DFT results

Task: estimate the r²SCAN+rVV10 result for the reaction CoCp(CO)2 → Co(C5H5)(CO)* + CO* (CoCp(CO)2 = dicarbonyl(cyclopentadienyl)cobalt) at a full inhibitor layer of acetic acid (bound by AcOH → C2H3O2* + ½ H2; 6.7 per nm²), less one molecule per cell, on bare Cu(111) (1.48 nm² cell) (remark: the inhibitors move aside, over an unknown barrier).
Answer: transition-state Co–C distance (reacting atoms) 2.71 Å, transition-state Co–Cu distance (reacting atoms) 3.89 Å and transition-state C–Cu distance (reacting atoms) 2.88 Å